Calculated properties

With DFT-r2SCAN, we obtain for a (011) slab of Hf3ZrN2 (hafnium zirconium nitride) [Pm] a surface formation energy of 2.7 J/m^2.